DFT results

crystal	symmetry	theory	result
Sn4TeSe4	I4/m	r²SCAN+rVV10	bulk modulus B0 45 GPa
tetragonal Cr3NiRh4	I4/mmm, #139	r2SCAN	resistivity × MFP, worst axis 26.3 ×10⁻¹⁶ Ω m²
monoclinic Am5CeN6	C2/m, #12	r2SCAN	formation energy -1.37 eV/atom
monoclinic Br6CsLi2U	C2/c, #15	r²SCAN+U	average atomic basin volume of cesium from Bader analysis 40.1 Å^3; average atomic basin volume of lithium from Bader analysis 4.1 Å^3; average atomic basin volume of uranium from Bader analysis 23.4 Å^3; average atomic basin volume of bromine from Bader analysis 45.2 Å^3